DFT results

compound	symmetry	system	functional	remark	result	observed
wurtzite CdS	P63mc	-	PBEsol+D3	-	calculated band gap 1.36 eV	band gap = 2.42 eV (bulk)
Ta₃Hf₂C₅	C2/m	P substituting for C (next to 6 Hf), 1/15 substitution	PET-MAD-S 1.6 (machine-learned potential)	-	substitution energy 0.87 eV	-
ZnMg₃Se₃Te	P1	-	PET-OMat-S+D3(BJ) (machine-learned potential)	-	shear modulus (Hill average) 15.35 GPa; Young's modulus (Hill average) 41.56 GPa; highest zone-centre vibration of the computed cell 318.5 cm⁻¹; energy of mixing from Zn4Se3Te and Mg4Se3Te in the Cm structure -0.758 meV/atom; Poisson's ratio (Hill average) 0.354; longitudinal speed of sound in a polycrystal 4.163 km/s	-
CuIrRb₂Cs₂C₄	P3m1	-	PBE	doubtful: it includes the strain energy of another functional's geometry	energy of mixing from Rb4IrCuC4 and Cs4IrCuC4 in the P-3m1 structure 4.453 meV/atom	-
VAlTe₄	P2/m	-	SevenNet-0 (machine-learned potential)	doubtful: it includes the strain energy of another functional's geometry	formation energy -0.35 eV/atom	-
Al₂GaScN₄	P3m1	Zn substituting for Al (site 1 of 2), 1/8 substitution	PBE	-	net spin moment of the cell 1 μB; largest spin moment on one atom 0.128 μB	-
platinum disulfide	P3̄m1	-	PBE+D3(BJ)	-	lattice constant a 3.584 Å; lattice constant c 4.643 Å; density 8.334 g/cm³; mean distance to the nearest neighbour 2.396 Å; mean spacing of the layers 4.643 Å	a = 3.543, c = 5.039 Å (Cd(OH)2 type, 293 K, X-ray powder diffraction), density = 7.66 g/cm³ (hexagonal, powder)
TiZrSrBaO₆	F4̄3m	-	PBE	-	volume 13.8 Å³/atom	-
ilmenite-type sodium niobate	-	-	BLYP	-	calculated band gap 4.16 eV	NaNbO3 (Pbcm): band gap = 3.4 eV (photoconductivity)
body-centered tetragonal tin(110) surface	I4/mmm	thickness t = 10.0 Å	PBE	-	density of states within about 0.2 eV of the Fermi level 0.517 states/eV per atom	-
Ga2TeSe	-	sheet, under +0.5% of biaxial strain in its plane	LAK	doubtful	ionization potential 5.92 eV	-
L21 AlRu₂Nb	-	-	PBE	-	density of states within about 0.2 eV of the Fermi level 0.071 states/eV per atom	-